Relaxed structures from a DFT study of these cases:
- a C vacancy with 2 N in place of 2 Si beside it near the interface of SiO2 on the polar faces of 4H-SiC
- a C vacancy near the interface of SiO2 on the polar faces of 4H-SiC

They can include metastable forms and reference structures, such as a clean host or a free molecule. Learned potentials proposed many of the starting structures, and made any amorphous part.

A periodic cell (C90H8N2O63Si118, charge +1, net moment 1 μB), relaxed in r2SCAN:
281
Lattice="11.0972 0 0 -0.4268 11.089 0 -0.8096 0.6209 25.9901" pbc="T T T"
C 4.045 4.6 0.516
C 3.153 7.59 0.632
C 7.945 1.01 0.748
C 4.917 1.6 0.66
C 0.957 5.268 0.737
C 6.139 6.826 0.711
C 8.254 8.998 0.704
C 10.834 0.082 0.767
C 1.872 2.349 0.774
C 10 3.018 0.794
C 7.016 3.854 0.794
C 9.167 6.033 0.822
C 0.164 8.254 0.81
C 5.288 9.782 0.791
C 2.301 10.526 0.767
Si 3.613 2.864 1.245
Si 2.74 5.818 1.178
Si 5.721 5.094 1.306
Si 4.86 8.049 1.337
Si 1.877 8.783 1.344
Si 7.015 10.29 1.279
Si 1.443 0.627 1.384
Si 6.578 2.139 1.363
Si 0.591 3.546 1.393
Si 8.722 4.281 1.399
Si -0.243 6.549 1.442
Si 7.835 7.288 1.354
Si 9.963 9.468 1.375
Si 4.017 11.008 1.369
Si 9.617 1.334 1.503
C 2.738 5.803 3.143
C 3.608 2.861 3.183
C 5.713 5.072 3.215
C 7.857 7.282 3.242
C 4.861 8.034 3.227
C 1.886 8.766 3.238
C 7.013 10.278 3.207
C 1.452 0.633 3.27
C 9.583 1.355 3.346
C 6.575 2.112 3.258
C 0.605 3.573 3.28
C 8.717 4.316 3.279
C -0.24 6.53 3.299
C 9.98 9.486 3.263
C 4.017 10.998 3.256
Si 2.33 4.085 3.838
Si 4.436 6.303 3.838
Si 6.575 8.536 3.842
Si 6.149 0.393 3.881
Si 3.168 1.142 3.866
Si 0.194 1.858 3.93
Si 8.275 2.595 3.912
Si 5.297 3.348 3.868
Si 10.424 4.802 3.906
Si 7.423 5.556 3.867
Si 1.48 7.03 3.853
Si 9.564 7.767 3.889
Si 3.588 9.266 3.866
Si 0.6 9.989 3.878
Si 8.706 10.716 3.904
C 6.575 8.533 5.748
C 6.139 0.378 5.795
C 3.167 1.134 5.779
C 0.185 1.857 5.813
C 8.266 2.588 5.808
C 5.306 3.339 5.786
C 2.338 4.078 5.763
C 10.418 4.8 5.793
C 7.428 5.558 5.764
C 4.447 6.306 5.754
C 1.475 7.025 5.753
C 9.568 7.769 5.773
C 3.585 9.258 5.766
C 0.602 9.991 5.777
C 8.701 10.721 5.79
Si 1.467 0.626 6.408
Si 9.56 1.359 6.399
Si 6.561 2.091 6.441
Si 3.613 2.845 6.423
Si 0.628 3.587 6.398
Si 8.696 4.318 6.409
Si 5.725 5.074 6.395
Si 2.754 5.803 6.391
Si -0.238 6.533 6.372
Si 7.849 7.292 6.368
Si 4.874 8.036 6.382
Si 1.882 8.753 6.375
Si 9.988 9.495 6.393
Si 6.995 10.242 6.413
Si 3.997 10.972 6.397
C -0.238 6.533 8.247
C 7.848 7.303 8.243
C 1.463 0.635 8.316
C 9.563 1.366 8.27
C 0.643 3.591 8.277
C 8.686 4.308 8.305
C 5.728 5.077 8.287
C 2.757 5.802 8.288
C 4.879 8.052 8.29
C 1.87 8.732 8.274
C 9.989 9.506 8.276
C 6.992 10.254 8.315
C 3.965 10.943 8.322
C 6.551 2.05 8.385
C 3.637 2.825 8.354
Si 9.136 6.076 8.839
Si 10.031 3.081 8.868
Si 4.04 4.582 8.95
Si 1.047 5.316 8.912
Si 6.156 6.817 8.908
Si 3.185 7.529 8.905
Si 0.155 8.251 8.88
Si 8.28 9.014 8.903
Si 2.253 10.437 8.928
Si -0.684 11.237 8.898
Si 7.897 0.868 8.971
Si 4.848 1.512 8.995
Si 1.921 2.375 8.959
Si 6.941 3.797 8.956
Si 5.282 9.786 8.95
N 8.082 0.764 10.733
C 10.057 3.071 10.726
C 9.143 6.103 10.681
C 2.026 2.396 10.838
C 6.918 3.818 10.848
C 4.066 4.63 10.834
C 1.061 5.334 10.818
C 6.156 6.916 10.799
C 3.202 7.606 10.801
C 0.167 8.28 10.764
C 8.286 9.037 10.794
C -0.646 11.257 10.78
N 4.61 1.18 10.861
C 5.243 9.982 10.897
Si 8.721 4.328 11.133
Si 1.866 8.81 11.325
Si 1.425 0.751 11.384
Si 9.583 1.409 11.428
Si 5.759 5.176 11.449
Si -0.266 6.538 11.4
Si 7.886 7.309 11.401
Si 10.007 9.538 11.39
Si 7.079 10.339 11.418
Si 0.657 3.6 11.459
Si 2.775 5.841 11.457
Si 4.895 8.153 11.478
C 4.412 11.13 11.542
Si 4 2.873 11.606
C 6.148 2.898 11.816
C 8.785 4.41 12.844
C 4.117 11.08 13.101
C 1.534 0.685 13.197
C 6.625 2.363 13.22
C 1.921 8.889 13.191
C 10.04 9.589 13.248
C 5.836 5.194 13.327
C -0.252 6.574 13.296
C 7.927 7.326 13.289
C 7.069 10.371 13.284
C 9.612 1.487 13.389
C 0.608 3.66 13.391
C 2.815 5.914 13.356
C 4.951 8.13 13.39
C 3.639 2.966 13.513
Si 6.232 0.586 13.798
Si 8.386 2.938 13.848
Si 7.67 5.5 13.83
Si 1.458 7.142 13.839
Si 9.624 7.853 13.85
Si 0.639 10.079 13.847
Si 3.226 1.182 13.866
Si 10.239 4.83 13.869
Si 4.577 6.389 13.949
Si 6.697 8.606 13.945
Si 3.605 9.301 13.927
Si 8.772 10.829 13.92
Si 0.273 1.915 13.951
Si 5.381 3.519 14.016
Si 2.282 4.236 14.037
C 8.757 4.444 15.162
H 1.299 7.336 15.274
O 6.056 0.662 15.416
O 3.058 0.882 15.481
O 9.564 7.992 15.476
O 0.673 10.225 15.489
O 8.772 10.578 15.545
O 0.569 1.705 15.565
O 5.565 3.743 15.644
O 2.013 4.537 15.646
O 4.795 6.281 15.579
O 7.019 8.65 15.572
O 3.355 9.054 15.552
Si 8.524 9.072 16.12
Si 1.588 0.554 16.157
H 8.739 4.459 16.249
Si 5.207 5.038 16.552
Si 6.249 0.838 17.017
O 2.431 6.842 16.999
Si 3.09 8.332 17.017
Si 2.405 5.226 17.071
O 7.548 1.772 17.241
O 3.888 4.688 17.415
O 4.946 1.559 17.675
O 6.286 5.415 17.685
O 4.54 8.242 17.706
O 8.802 9.019 17.682
O 6.057 10.45 17.658
O 1.672 0.475 17.771
O 10.039 1.563 17.974
O 2.097 9.18 17.976
O 1.509 4.688 18.308
Si 8.609 2.173 18.391
H -0.287 1.875 18.458
O 8.711 3.796 18.525
Si 5.596 9.146 18.516
O 8.948 6.514 18.659
Si 8.404 8.028 18.895
O 6.791 8.146 18.948
Si 1.494 10.374 18.889
Si 4.582 2.296 19.082
O 3.009 2.677 19.186
Si 5.896 5.13 19.276
O 5.502 3.569 19.375
Si 8.709 5.119 19.469
Si 1.908 3.774 19.605
O 0.085 10.068 19.62
O 8.072 1.486 19.769
H 4.847 6.013 19.775
O 4.911 9.676 19.862
O 0.535 3.036 20.101
O 7.249 5.297 20.15
O 2.531 10.71 20.104
O 4.96 1.248 20.241
O 9.062 8.608 20.236
O 9.827 4.904 20.611
Si 4.085 10.835 20.6
Si -0.996 9.714 20.782
O 2.447 4.676 20.861
Si 8.646 1.183 21.25
Si -0.505 3.62 21.241
O 9.244 11.008 21.254
O 9.54 2.484 21.659
O 1.045 6.7 21.753
O -0.238 9.027 22.044
O 7.36 0.953 22.225
Si 1.657 5.254 22.166
O 4.535 10.701 22.151
O 0.428 4.198 22.45
Si 0.178 7.641 22.748
Si 5.621 11.518 23.054
O 9.959 6.787 23.209
O 2.525 5.498 23.51
O 5.206 1.537 23.847
O 1.122 7.918 24.043
O 8.834 4.436 24.107
O 4.086 3.67 24.233
O 9.745 2.002 24.309
O 5.07 5.954 24.326
O 3.923 8.148 24.276
O 6.665 8.208 24.295
O 2.391 10.096 24.349
O 8.693 10.345 24.339
O 6.143 10.611 24.273
O -0.014 11.204 24.342
O 2.602 1.559 24.381
Si 9.586 5.859 24.476
Si 3.664 5.147 24.615
Si 4.059 2.174 24.761
Si 5.307 7.478 24.831
Si 2.429 8.536 24.769
Si 7.296 9.642 24.833
Si 1.486 11.29 24.912
Si 9.616 11.598 24.888
Si 8.788 3.095 25.05
O 7.435 2.11 25.34
O -0.099 5.641 25.294
O 8.54 6.735 25.365
H 0.984 2.985 25.668
H 6.235 4.459 25.689
H -0.665 8.823 25.705
H 4.448 10.416 25.688

A periodic cell (C90H8N2O63Si118, charge +2), relaxed in r2SCAN:
281
Lattice="11.0972 0 0 -0.4268 11.089 0 -0.8096 0.6209 25.9901" pbc="T T T"
C 4.07 4.606 0.515
C 3.181 7.598 0.632
C 7.974 1.013 0.745
C 4.943 1.607 0.659
C 0.984 5.274 0.738
C 6.168 6.834 0.708
C 8.285 9.002 0.701
C 10.863 0.086 0.767
C 1.898 2.355 0.775
C 10.027 3.022 0.794
C 7.046 3.862 0.788
C 9.197 6.04 0.826
C 0.195 8.26 0.815
C 5.317 9.788 0.791
C 2.33 10.533 0.768
Si 3.639 2.872 1.237
Si 2.766 5.827 1.172
Si 6.608 2.146 1.348
Si 5.748 5.102 1.293
Si 7.865 7.294 1.349
Si 4.888 8.056 1.332
Si 1.909 8.79 1.345
Si 7.048 10.293 1.27
Si 1.471 0.633 1.381
Si 0.616 3.552 1.389
Si 8.752 4.289 1.393
Si -0.212 6.557 1.444
Si 9.994 9.473 1.372
Si 4.046 11.015 1.362
Si 9.648 1.337 1.498
C 2.765 5.817 3.144
C 6.611 2.122 3.25
C 3.635 2.87 3.182
C 5.743 5.082 3.208
C 7.89 7.289 3.243
C 4.892 8.042 3.229
C 1.921 8.777 3.245
C 7.05 10.282 3.203
C 1.484 0.64 3.273
C 9.619 1.36 3.344
C 0.632 3.581 3.282
C 8.75 4.327 3.277
C -0.205 6.541 3.308
C 10.016 9.493 3.266
C 4.051 11.006 3.255
Si 5.329 3.359 3.843
Si 2.354 4.1 3.824
Si 4.465 6.311 3.829
Si 6.607 8.54 3.836
Si 6.189 0.399 3.859
Si 3.2 1.148 3.856
Si 0.228 1.866 3.929
Si 8.316 2.604 3.892
Si 10.456 4.814 3.906
Si 7.454 5.564 3.858
Si 1.512 7.047 3.862
Si 9.597 7.776 3.889
Si 3.621 9.276 3.865
Si 0.635 9.998 3.883
Si 8.744 10.721 3.898
C 6.607 8.535 5.746
C 6.191 0.387 5.776
C 3.207 1.141 5.782
C 0.224 1.866 5.817
C 8.32 2.6 5.793
C 5.337 3.348 5.767
C 2.356 4.101 5.755
C 10.451 4.817 5.803
C 7.457 5.563 5.763
C 4.473 6.311 5.75
C 1.51 7.053 5.774
C 9.602 7.779 5.78
C 3.625 9.27 5.781
C 0.642 10.004 5.791
C 8.745 10.725 5.789
Si 1.503 0.636 6.419
Si 9.603 1.36 6.394
Si 6.617 2.107 6.369
Si 3.629 2.87 6.364
Si 0.653 3.598 6.399
Si 8.73 4.33 6.401
Si 5.751 5.082 6.376
Si 2.778 5.824 6.395
Si -0.203 6.552 6.383
Si 7.884 7.297 6.364
Si 4.908 8.034 6.378
Si 1.923 8.781 6.413
Si 10.031 9.501 6.4
Si 7.042 10.241 6.395
Si 4.058 10.986 6.374
C 7.881 7.298 8.244
C 1.519 0.646 8.33
C 9.604 1.359 8.274
C 6.626 2.079 8.332
C 3.634 2.867 8.314
C 0.662 3.601 8.287
C 8.715 4.315 8.313
C 5.742 5.074 8.28
C 2.771 5.824 8.299
C -0.199 6.557 8.265
C 4.907 8.034 8.283
C 1.934 8.799 8.335
C 10.04 9.508 8.29
C 7.045 10.243 8.295
C 4.076 10.97 8.351
Si 4.907 1.613 8.708
Si 9.174 6.084 8.843
Si 7.935 0.844 8.947
Si 10.054 3.073 8.869
Si 6.966 3.818 8.919
Si 4.043 4.608 8.943
Si 1.062 5.327 8.928
Si 6.189 6.801 8.897
Si 3.207 7.549 8.934
Si 0.217 8.276 8.92
Si 8.335 9.002 8.904
Si 5.377 9.723 8.948
Si -0.631 11.232 8.916
Si 1.925 2.38 8.963
Si 2.372 10.525 8.981
N 8.058 0.703 10.711
C 10.057 3.033 10.732
C 9.157 6.068 10.686
N 5.522 9.621 10.714
C 6.903 3.694 10.844
C 4.023 4.609 10.837
C 1.051 5.33 10.84
C 6.188 6.799 10.794
C 3.229 7.581 10.838
C 0.219 8.274 10.81
C 8.343 8.991 10.795
C -0.618 11.241 10.806
C 1.995 2.405 10.858
C 2.462 10.54 10.969
Si 8.742 4.291 11.125
Si 9.573 1.358 11.424
Si 5.703 5.12 11.445
Si -0.263 6.536 11.422
Si 7.902 7.267 11.4
Si 4.944 8.085 11.438
Si 10.038 9.514 11.407
Si 7.065 10.236 11.356
Si 1.467 0.721 11.456
Si 0.636 3.602 11.484
Si 2.757 5.841 11.48
Si 1.91 8.765 11.473
Si 3.79 2.87 11.579
C 6.181 2.822 11.769
C 3.477 11.178 11.771
C 8.72 4.38 12.836
C 6.544 2.338 13.136
C 6.956 10.341 13.228
C 3.886 11.01 13.164
C 1.421 0.7 13.29
C 5.77 5.145 13.306
C -0.315 6.541 13.321
C 7.873 7.296 13.289
C 1.827 8.795 13.323
C 9.977 9.571 13.268
C 9.531 1.458 13.391
C 0.539 3.634 13.427
C 2.758 5.882 13.384
C 4.898 8.114 13.371
C 3.566 2.945 13.522
Si 6.074 0.534 13.736
Si 8.325 2.905 13.83
Si 7.607 5.47 13.821
Si 10.169 4.807 13.878
Si 4.521 6.361 13.945
Si 1.378 7.075 13.936
Si 9.564 7.83 13.865
Si 6.631 8.576 13.942
Si 0.565 10.054 13.913
Si 8.674 10.801 13.904
Si 3.079 1.203 13.975
Si 0.173 1.89 14.01
Si 5.288 3.496 14.014
Si 3.499 9.213 14.016
Si 2.208 4.223 14.077
C 8.669 4.404 15.154
O 5.958 0.647 15.359
H 1.208 7.156 15.378
O 9.499 7.979 15.487
O 8.669 10.561 15.527
O 2.941 0.965 15.584
O 5.539 3.691 15.62
O 4.776 6.236 15.563
O 6.956 8.623 15.561
O 3.32 8.976 15.633
O 0.612 10.217 15.552
O 0.411 1.675 15.657
O 1.942 4.501 15.68
Si 8.453 9.055 16.131
Si 1.491 0.543 16.245
H 8.632 4.411 16.24
Si 5.176 4.992 16.545
Si 6.161 0.798 16.985
H 10.388 1.833 17.125
Si 2.365 5.166 17.117
O 2.402 6.781 17.068
Si 3.05 8.27 17.107
O 7.427 1.772 17.223
O 3.856 4.612 17.386
O 5.987 10.401 17.601
O 4.856 1.49 17.662
O 6.256 5.383 17.662
O 8.754 9.015 17.686
O 1.62 0.444 17.837
O 4.508 8.171 17.767
O 9.967 1.543 17.943
O 2.065 9.146 18.035
Si 8.541 2.156 18.349
O 1.479 4.622 18.345
O 8.646 3.783 18.471
Si 5.567 9.118 18.526
O 8.92 6.5 18.647
Si 8.381 8.012 18.907
Si 1.462 10.346 18.95
O 6.768 8.129 18.954
Si 4.553 2.25 19.077
O 2.992 2.64 19.215
O 5.506 3.51 19.317
Si 5.878 5.078 19.26
Si 8.686 5.091 19.442
O 8.097 1.444 19.735
Si 1.878 3.715 19.652
O 0.056 10.019 19.653
H 4.811 5.94 19.758
O 4.901 9.672 19.867
O 7.227 5.264 20.13
O 2.511 10.687 20.149
O 4.958 1.22 20.24
O 0.532 2.986 20.179
O 9.033 8.587 20.252
O 9.811 4.868 20.57
Si 4.071 10.817 20.622
Si 10.07 9.693 20.812
O 2.433 4.646 20.884
Si 8.638 1.173 21.238
Si -0.529 3.604 21.256
O 9.224 10.992 21.276
O 9.493 2.486 21.677
O 1.06 6.704 21.759
O -0.26 9.021 22.072
O 7.34 0.943 22.197
Si 1.64 5.243 22.177
O 4.528 10.684 22.169
O 0.382 4.224 22.47
Si 0.191 7.639 22.757
Si 5.625 11.507 23.051
O 9.976 6.782 23.214
O 2.519 5.482 23.521
O 5.223 1.53 23.853
O 1.14 7.923 24.049
O 8.842 4.443 24.116
O 4.119 3.676 24.235
O 9.778 2.01 24.312
O 5.082 5.961 24.321
O 3.946 8.158 24.275
O 6.693 8.208 24.293
O 8.718 10.352 24.338
O 6.166 10.61 24.273
O 0.011 11.204 24.343
O 2.619 1.571 24.386
O 2.417 10.104 24.35
Si 9.607 5.858 24.479
Si 3.678 5.151 24.606
Si 4.08 2.18 24.756
Si 5.329 7.484 24.822
Si 2.451 8.543 24.764
Si 7.322 9.644 24.826
Si 1.51 11.297 24.909
Si 9.642 11.603 24.883
Si 8.813 3.098 25.047
O 7.464 2.109 25.339
O -0.077 5.638 25.299
O 8.574 6.747 25.372
H 1.007 2.99 25.669
H 6.267 4.471 25.682
H -0.63 8.827 25.71
H 4.477 10.422 25.687

A periodic cell (C90H8N2O63Si118), relaxed in r2SCAN:
281
Lattice="11.0972 0 0 -0.4268 11.089 0 -0.8096 0.6209 25.9901" pbc="T T T"
C 4.063 4.614 0.517
C 3.174 7.607 0.636
C 4.939 1.614 0.662
C 0.977 5.281 0.742
C 6.16 6.842 0.713
C 8.278 9.011 0.707
C 10.856 0.095 0.772
C 7.967 1.021 0.751
C 1.892 2.363 0.776
C 10.019 3.031 0.795
C 7.038 3.869 0.792
C 9.19 6.047 0.829
C 0.189 8.269 0.818
C 5.311 9.796 0.795
C 2.324 10.541 0.773
Si 2.759 5.835 1.185
Si 3.632 2.877 1.251
Si 5.742 5.108 1.307
Si 4.881 8.065 1.346
Si 7.039 10.302 1.288
Si 1.466 0.642 1.394
Si 6.603 2.154 1.364
Si 0.61 3.559 1.398
Si 8.743 4.297 1.404
Si 7.858 7.302 1.361
Si 1.902 8.799 1.358
Si 9.988 9.481 1.385
Si 4.041 11.022 1.377
Si 9.64 1.346 1.509
Si -0.218 6.564 1.452
C 2.759 5.827 3.141
C 3.628 2.878 3.181
C 5.736 5.089 3.21
C 7.883 7.298 3.246
C 4.885 8.052 3.233
C 1.916 8.787 3.248
C 7.041 10.292 3.21
C 1.478 0.648 3.276
C 9.611 1.368 3.347
C 6.603 2.128 3.253
C 0.622 3.589 3.277
C 8.742 4.333 3.278
C -0.212 6.55 3.308
C 10.009 9.501 3.27
C 4.046 11.015 3.258
Si 2.345 4.109 3.832
Si 4.458 6.319 3.842
Si 6.179 0.41 3.886
Si 3.196 1.155 3.876
Si 0.221 1.874 3.939
Si 8.305 2.611 3.912
Si 5.321 3.364 3.862
Si 10.448 4.822 3.914
Si 7.446 5.571 3.87
Si 1.506 7.057 3.872
Si 9.591 7.784 3.9
Si 6.6 8.549 3.851
Si 3.616 9.289 3.888
Si 0.63 10.006 3.896
Si 8.736 10.73 3.912
C 2.345 4.113 5.735
C 4.467 6.319 5.75
C 6.182 0.397 5.787
C 3.201 1.148 5.781
C 0.216 1.873 5.816
C 8.304 2.606 5.797
C 5.328 3.355 5.765
C 10.441 4.827 5.799
C 7.45 5.57 5.763
C 1.505 7.066 5.775
C 9.595 7.787 5.782
C 6.602 8.543 5.75
C 3.623 9.289 5.788
C 0.636 10.011 5.792
C 8.738 10.732 5.793
Si 1.503 0.646 6.43
Si 9.592 1.371 6.405
Si 6.595 2.114 6.426
Si 3.616 2.88 6.388
Si 0.649 3.609 6.399
Si 8.722 4.333 6.41
Si 5.743 5.081 6.387
Si 2.771 5.826 6.398
Si -0.207 6.56 6.391
Si 7.877 7.303 6.374
Si 4.898 8.045 6.39
Si 1.925 8.795 6.428
Si 10.026 9.509 6.411
Si 7.03 10.254 6.411
Si 4.054 11.01 6.44
C 3.603 2.891 8.249
C 7.877 7.302 8.246
C 1.513 0.651 8.324
C 9.594 1.363 8.277
C 6.597 2.085 8.333
C 0.648 3.611 8.275
C 8.712 4.322 8.311
C 5.739 5.074 8.275
C 2.766 5.834 8.292
C -0.201 6.566 8.266
C 4.905 8.041 8.284
C 1.935 8.813 8.343
C 10.036 9.512 8.292
C 7.038 10.25 8.301
C 4.075 11.004 8.364
Si 9.172 6.085 8.845
Si 7.907 0.868 8.95
Si 1.931 2.394 8.946
Si 10.05 3.078 8.868
Si 6.958 3.8 8.924
Si 4.03 4.586 8.935
Si 1.064 5.327 8.924
Si 6.182 6.796 8.9
Si 3.206 7.551 8.934
Si 0.222 8.285 8.924
Si 8.327 9.009 8.909
Si -0.632 11.24 8.92
Si 4.854 1.683 9.013
Si 5.353 9.747 8.954
Si 2.39 10.554 9.003
N 8.056 0.695 10.713
C 10.063 3.028 10.728
C 9.169 6.061 10.687
N 5.533 9.608 10.715
C 1.992 2.383 10.828
C 6.912 3.684 10.842
C 4.045 4.533 10.816
C 1.063 5.317 10.832
C 6.195 6.78 10.793
C 3.244 7.554 10.835
C 0.24 8.277 10.811
C 8.35 8.982 10.798
C -0.621 11.233 10.809
C 2.474 10.574 10.984
Si 8.738 4.277 11.12
Si 1.478 0.725 11.446
Si 9.575 1.351 11.414
Si 3.951 2.582 11.435
Si 5.701 5.077 11.423
Si -0.243 6.529 11.413
Si 7.905 7.254 11.394
Si 4.958 8.069 11.425
Si 10.047 9.508 11.403
Si 7.065 10.228 11.352
Si 0.666 3.578 11.465
Si 2.794 5.779 11.46
Si 1.952 8.778 11.461
C 6.161 2.794 11.768
C 3.385 11.365 11.854
C 8.733 4.367 12.832
C 6.561 2.315 13.149
C 6.96 10.329 13.23
C 3.883 11.008 13.219
C 1.423 0.697 13.298
C 5.781 5.127 13.296
C -0.3 6.531 13.314
C 7.885 7.283 13.287
C 1.846 8.787 13.317
C 9.988 9.56 13.268
C 9.537 1.448 13.386
C 0.553 3.621 13.419
C 2.774 5.862 13.368
C 4.91 8.094 13.363
C 3.578 2.926 13.512
Si 6.075 0.531 13.74
Si 8.328 2.889 13.82
Si 7.613 5.452 13.809
Si 10.187 4.791 13.864
Si 4.533 6.339 13.921
Si 1.403 7.06 13.911
Si 9.578 7.817 13.854
Si 6.638 8.562 13.929
Si 0.581 10.05 13.901
Si 8.68 10.792 13.892
Si 3.094 1.216 13.986
Si 0.177 1.881 13.999
Si 5.279 3.474 13.986
Si 2.248 4.186 14.039
Si 3.525 9.22 13.99
C 8.685 4.391 15.146
O 5.99 0.624 15.375
H 1.235 7.139 15.355
O 9.509 7.965 15.483
O 8.678 10.552 15.524
O 2.929 0.971 15.606
O 5.559 3.675 15.606
O 4.778 6.223 15.553
O 6.962 8.613 15.56
O 3.341 8.98 15.623
O 0.617 10.2 15.55
O 0.386 1.657 15.662
O 1.967 4.489 15.66
Si 8.461 9.043 16.111
Si 1.482 0.534 16.231
H 8.648 4.402 16.232
Si 5.188 4.973 16.515
Si 6.169 0.796 16.983
H 10.369 1.766 17.089
Si 2.386 5.155 17.082
O 2.424 6.773 17.067
Si 3.063 8.266 17.078
O 7.425 1.779 17.24
O 3.876 4.601 17.383
O 6.264 5.365 17.647
O 6 10.41 17.63
O 4.861 1.487 17.663
O 8.757 9.007 17.675
O 1.604 0.43 17.833
O 4.514 8.176 17.767
O 9.972 1.54 17.943
O 2.076 9.132 18.027
Si 8.55 2.153 18.348
O 1.498 4.624 18.326
O 8.658 3.779 18.488
Si 5.572 9.116 18.525
O 8.927 6.497 18.652
Si 8.384 8.011 18.894
Si 1.468 10.333 18.93
O 6.773 8.125 18.958
Si 4.555 2.248 19.07
O 2.994 2.637 19.225
Si 5.873 5.076 19.235
O 5.505 3.507 19.329
Si 8.681 5.091 19.445
Si 1.882 3.725 19.634
O 8.108 1.446 19.741
H 4.809 5.941 19.732
O 0.07 10.004 19.658
O 4.911 9.659 19.88
O 7.217 5.268 20.12
O 2.518 10.678 20.136
O 4.961 1.215 20.235
O 0.53 3.005 20.165
O 9.036 8.585 20.243
O 9.796 4.872 20.588
Si 4.076 10.812 20.614
Si 10.075 9.686 20.807
O 2.433 4.653 20.876
Si 8.646 1.17 21.24
Si -0.527 3.608 21.253
O 9.229 10.986 21.275
O 9.509 2.479 21.678
O 1.056 6.703 21.762
O -0.265 9.015 22.075
O 7.344 0.946 22.198
Si 1.644 5.243 22.174
O 4.529 10.689 22.166
O 0.388 4.221 22.466
Si 0.189 7.636 22.764
Si 5.623 11.515 23.052
O 9.971 6.78 23.216
O 2.522 5.481 23.517
O 5.215 1.54 23.843
O 1.141 7.923 24.049
O 8.84 4.445 24.114
O 4.119 3.682 24.239
O 9.768 2.015 24.316
O 5.074 5.974 24.321
O 3.939 8.168 24.279
O 6.682 8.221 24.297
O 2.401 10.109 24.349
O 8.71 10.361 24.343
O 6.162 10.621 24.272
O 0.005 11.218 24.347
O 2.619 1.575 24.386
Si 9.6 5.861 24.487
Si 3.674 5.156 24.617
Si 4.079 2.186 24.766
Si 5.321 7.494 24.835
Si 2.445 8.551 24.776
Si 7.315 9.655 24.84
Si 1.504 11.306 24.92
Si 9.636 11.611 24.896
Si 8.805 3.103 25.056
O 7.454 2.117 25.34
O -0.082 5.65 25.299
O 8.561 6.748 25.371
H 1.001 2.996 25.671
H 6.259 4.476 25.687
H -0.637 8.839 25.713
H 4.472 10.43 25.692
